Calculated properties

Calculations on a neutral vacancy on the Hf sublattice in Y$_2$HfP$_3$ (space group I4/mmm, #139) (supercell of 30 atoms) with r2SCAN yield a density of states N(E) averaged over approximately E$_F$ ± 0.4 eV of 0.143 states/eV per atom. With r2SCAN, we obtain for TaW$_2$Sn (space group Ama2, #40) a density of states N(E) averaged over approximately E$_F$ ± 0.4 eV of 0.417 states/eV per atom and an E$_{mix}$ (ref. W$_3$Sn and Ta$_3$Sn, both Pm$\bar{3}$n) of -76.05 meV atom⁻¹. Calculations on Fe$_6$BGe$_2$ (space group P$\bar{6}$2m, #189) with r2SCAN yield a density of states N(E) averaged over approximately E$_F$ ± 0.4 eV of 0.450 states/eV per atom, a spin polarization around the Fermi energy of -63.10 %, a largest local magnetic moment (spin contribution) of 2.558 Bohr magnetons and an orbital magnetic moment of the most magnetic element of 0.047 Bohr magnetons. With PBEsol, we obtain for W at the Hf position (site 2 of 2) in Hf$_4$SnAsN$_2$ (space group P$\bar{6}$m2, #187) (sublattice concentration 1/16) a density of states N(E) averaged over approximately E$_F$ ± 0.4 eV of 0.382 states/eV per atom. With vdW-DF3-opt2, we obtain for TiTa$_5$W$_6$ (space group Immm, #71) a density of states N(E) averaged over approximately E$_F$ ± 0.4 eV of 0.897 states/eV per atom. Calculations on neutral antisite Pd on the Mg sublattice (site 4 of 4) in Mg$_3$Pd (space group P6$_3$cm, #185) (supercell of 24 atoms) with MS-PBEl yield a density of states N(E) averaged over approximately E$_F$ ± 0.4 eV of 0.419 states/eV per atom. Calculations on TaIr8Al27 (space group Cm) (close pair) with HSEsol yield a density of states N(E) averaged over approximately E$_F$ ± 0.4 eV of 0.122 states/eV per atom. With HSE06, we obtain for NbPtGe (space group Pnma, #62) a density of states N(E) averaged over approximately E$_F$ ± 0.4 eV of 0.427 states/eV per atom. Calculations on a neutral vacancy on the Ge sublattice in TiVGe (space group I4/mmm, #139) (supercell of 30 atoms) with PBEsol yield a density of states N(E) averaged over approximately E$_F$ ± 0.4 eV of 0.732 states/eV per atom. With optPBE-vdW, we obtain for a neutral vacancy on the Pd sublattice (next to 2 Al, 2 Hf and 8 Pd) in HfPd$_6$Al (space group P4/mmm, #123) (supercell of 32 atoms) a density of states N(E) averaged over approximately E$_F$ ± 0.4 eV of 0.382 states/eV per atom. Calculations on a neutral N interstitial in W8Mo (space group I4/mmm) (27-atom cell) with rev-vdW-DF2 yield a density of states N(E) averaged over approximately E$_F$ ± 0.4 eV of 0.567 states/eV per atom. With r2SCAN, we obtain for a neutral vacancy on the Pd sublattice in Sc$_5$Pd$_2$As (space group Fmmm, #69) (supercell of 32 atoms) a density of states N(E) averaged over approximately E$_F$ ± 0.4 eV of 0.888 states/eV per atom. Calculations on the neutral S self-interstitial in Hf$_3$ZrS$_5$Te$_3$ (space group P3m1, #156) (supercell of 48 atoms) with r2SCAN+D3(BJ) yield a density of states N(E) averaged over approximately E$_F$ ± 0.4 eV of 0.185 states/eV per atom. With TASK, we obtain for Au$_4$CuSn$_3$ (space group P$\bar{6}$m2, #187) a density of states N(E) averaged over approximately E$_F$ ± 0.4 eV of 0.358 states/eV per atom. With r2SCAN+SOC, we obtain for YAu2Al4Si (space group P4/nmm) a density of states N(E) averaged over approximately E$_F$ ± 0.4 eV of 0.205 states/eV per atom. Calculations on HfTiIr$_2$Ni$_4$Ge$_4$ (space group I4mm, #107) with BLYP yield a density of states N(E) averaged over approximately E$_F$ ± 0.4 eV of 0.859 states/eV per atom. With PBEsol, we obtain for Pd6Te5S (space group R32) a density of states N(E) averaged over approximately E$_F$ ± 0.4 eV of 0.523 states/eV per atom and an E$_{mix}$ (ref. PdTe and PdS, both P63/mmc) of 26.23 meV atom⁻¹. With r2SCAN, we obtain for a neutral Ru-on-In antisite (14-fold site) in YRuIn3 (space group Pm-3m) (30-atom cell) a density of states N(E) averaged over approximately E$_F$ ± 0.4 eV of 0.585 states/eV per atom. With r2SCAN, we obtain for Ba$_2$YbB$_2$O$_6$Cl (space group P2$_1$/m, #11) a density of states N(E) averaged over approximately E$_F$ ± 0.4 eV of 0.973 states/eV per atom. Calculations on In$_6$AlGaAs$_6$P$_2$ (space group I4/mmm, #139) with MS1 yield a density of states N(E) averaged over approximately E$_F$ ± 0.4 eV of 0.464 states/eV per atom. With LDA, we obtain for Ge at the Te position in 1T-hafnium(IV) telluride (sublattice concentration 1/18) (remark: doubtful) a density of states N(E) averaged over approximately E$_F$ ± 0.4 eV of 0.323 states/eV per atom. With r2SCAN, we obtain for a neutral vacancy on the Cu sublattice (6-fold site) in Cu$_2$ZnO$_4$ (space group R3m, #160) (supercell of 28 atoms) a density of states N(E) averaged over approximately E$_F$ ± 0.4 eV of 0.706 states/eV per atom. With r2SCAN+SOC, we obtain for N substituting for C (site 4 of 5) in Ta3NbC4 (space group R-3m) (4.17% N) a density of states N(E) averaged over approximately E$_F$ ± 0.4 eV of 0.315 states/eV per atom. Calculations on Nb$_2$Pt$_2$S$_4$TeSe$_3$ (space group P1, #1) with rev-vdW-DF2 (remark: doubtful: it relaxed to a cell whose proportions differ from the given one's by over 8%) yield a density of states N(E) averaged over approximately E$_F$ ± 0.4 eV of 0.496 states/eV per atom and an E$_{mix}$ (ref. NbPtS$_2$Se$_2$ and NbPtS$_2$Te$_2$, both Cm) of -7.345 meV atom⁻¹.